Calculated properties

Calculations on Cd₂SnSiP₄ (space group I4̄) with an optimally tuned hybrid (PBE-based, with a spin-orbit correction) yield an offset of the lowest direct gap above the band gap, calculated with the optimally tuned hybrid of 0.00 eV.

Calculations on Mg₂Al₂Se₄S (space group P3̄m1) with an optimally tuned hybrid (PBE-based, with a spin-orbit correction) yield an offset of the lowest direct gap above the band gap, calculated with the optimally tuned hybrid of 0.00 eV.

Calculations on MgGeN₂ (space group I4̄2d) with an optimally tuned hybrid (PBE-based, with a spin-orbit correction) yield an offset of the lowest direct gap above the band gap, calculated with the optimally tuned hybrid of 0.00 eV.

With an optimally tuned hybrid (PBE-based, with a spin-orbit correction), we obtain for RbHfF₅ (space group Cmce) an offset of the lowest direct gap above the band gap, calculated with the optimally tuned hybrid of 0.03 eV.